Computed values

DFT (r2SCAN) gives a Ti vacancy in a stack of amorphous HfO2 between TiN(001) electrodes with 5.2 more O per nm² (in the electrode's outer plane at interface 1, at a site bonded to 5 N + 1 O, 8.6×10¹³ per cm²) (remark: one site in one model; includes another atom's leaving its site) a smallest oxygen–nitrogen distance spanning the vacancy of 2.94 angstrom.